Calculations on a slab model of the tetragonal HfO2 (001) surface (P42/nmc, free-standing, 2 cation layers) (Miller indices referred to a 3.6 × 3.6 × 5.2 Å cell, 2 H2O adsorbed per 25 Å² surface cell on each side) with r²SCAN+rVV10 (remark: not checked against measurements; the film left that phase as it relaxed, and what it became depends on the search) yield a deviation of the cation interplanar spacing d_1,2 from its bulk value (planes indexed from the surface, averaged over the two film surfaces) of -1.9 %. With r²SCAN+rVV10, we obtain for an unsupported 6-cation-layer Hf0.5Zr0.5O2 (100) slab cleaved from the antipolar Pbca phase (layered order with alternate Hf and Zr planes, 10.0 × 5.2 × 5.1 Å reference cell for indices, 1×2 in-plane repeat, no surface passivation) (remark: this method missed its lab check) a deviation of the cation interplanar spacing d_1,2 from its bulk value (planes indexed from the surface, averaged over the two film surfaces) of -2.2 %, a deviation of the cation interplanar spacing d_2,3 from its bulk value (planes indexed from the surface, averaged over the two film surfaces) of 0.2 % and a deviation of the cation interplanar spacing d_3,4 from its bulk value (planes indexed from the surface, averaged over the two film surfaces) of -0.3 %. With r²SCAN+rVV10, we obtain for an unsupported (111) nanosheet comprising 2 cationic layers of orthorhombic Pca21-ZrO2 (polar c axis, bare surfaces) (remark: this method missed its lab check) a percent change in the distance between cation planes 1 and 2 with respect to the bulk (counting from the positively polarized surface) of -1.0 %. With r²SCAN+rVV10, we obtain for a substrate-free (-201) film of beta-Ga2O3 (C2/m) made up of 4 cationic layers (Miller indices referred to a 12.2 × 3.0 × 5.8 Å cell, clean surface) (remark: this method missed its lab check; the film left that phase as it relaxed, and what it became depends on the search) a deviation of the cation interplanar spacing d_1,2 from its bulk value (planes indexed from the surface, averaged over the two film surfaces) of -26.1 % and a deviation of the cation interplanar spacing d_2,3 from its bulk value (planes indexed from the surface, averaged over the two film surfaces) of 12.9 %. With r²SCAN+rVV10, we obtain for an isolated slab of 5 cation layers cleaved from bulk rutile TiO2 (P42/mnm) along the (100) plane (pristine surface) (remark: this method missed its lab check) a deviation of the cation interplanar spacing d_1,2 from its bulk value (planes indexed from the surface, averaged over the two film surfaces) of -2.3 % and a deviation of the cation interplanar spacing d_2,3 from its bulk value (planes indexed from the surface, averaged over the two film surfaces) of 1.0 %. With r²SCAN+rVV10, we obtain for an unsupported (100) thin film of fluorite-structured CeO2 (Fm-3m) with 6 cation layers (after adsorption of 2 H2O per 29 Å² on each of the two surfaces) (remark: not checked against measurements) a deviation of the cation interplanar spacing d_1,2 from its bulk value (planes indexed from the surface, averaged over the two film surfaces) of -0.1 %, a deviation of the cation interplanar spacing d_2,3 from its bulk value (planes indexed from the surface, averaged over the two film surfaces) of 0.0 % and a deviation of the cation interplanar spacing d_3,4 from its bulk value (planes indexed from the surface, averaged over the two film surfaces) of 0.0 %. With r²SCAN+rVV10, we obtain for a wurtzite GaN (11-20) slab model (space group P63mc, 10 cation layers, no substrate) (εxx = εyy = -2%, clean slab) (remark: this method missed its lab check) a deviation of the cation interplanar spacing d_1,2 from its bulk value (planes indexed from the surface, averaged over the two film surfaces) of -14.1 %, a deviation of the cation interplanar spacing d_2,3 from its bulk value (planes indexed from the surface, averaged over the two film surfaces) of 3.7 %, a deviation of the cation interplanar spacing d_3,4 from its bulk value (planes indexed from the surface, averaged over the two film surfaces) of -1.2 %, a deviation of the cation interplanar spacing d_4,5 from its bulk value (planes indexed from the surface, averaged over the two film surfaces) of 0.4 % and a deviation of the cation interplanar spacing d_5,6 from its bulk value (planes indexed from the surface, averaged over the two film surfaces) of -0.4 %. Calculations on a wurtzite AlN (11-20) slab model (space group P63mc, 10 cation layers, no substrate) (after adsorption of 3 H2O per 27 Å² on each of the two surfaces) with r²SCAN+rVV10 (remark: not checked against measurements) yield a deviation of the cation interplanar spacing d_1,2 from its bulk value (planes indexed from the surface, averaged over the two film surfaces) of 52.8 %, a deviation of the cation interplanar spacing d_2,3 from its bulk value (planes indexed from the surface, averaged over the two film surfaces) of 2.1 %, a deviation of the cation interplanar spacing d_3,4 from its bulk value (planes indexed from the surface, averaged over the two film surfaces) of -1.1 %, a deviation of the cation interplanar spacing d_4,5 from its bulk value (planes indexed from the surface, averaged over the two film surfaces) of 0.4 % and a deviation of the cation interplanar spacing d_5,6 from its bulk value (planes indexed from the surface, averaged over the two film surfaces) of -0.4 %. Calculations on a free-standing θ-Al2O3(010) slab (C2/m) with 9 cation layers (Miller indices referred to a 11.8 × 2.9 × 5.6 Å cell, clean surface) with r²SCAN+rVV10 (remark: this method missed its lab check) yield a deviation of the cation interplanar spacing d_1,2 from its bulk value (planes indexed from the surface, averaged over the two film surfaces) of 0.2 %, a deviation of the cation interplanar spacing d_2,3 from its bulk value (planes indexed from the surface, averaged over the two film surfaces) of 0.0 %, a deviation of the cation interplanar spacing d_3,4 from its bulk value (planes indexed from the surface, averaged over the two film surfaces) of 0.5 % and a deviation of the cation interplanar spacing d_4,5 from its bulk value (planes indexed from the surface, averaged over the two film surfaces) of 0.0 %.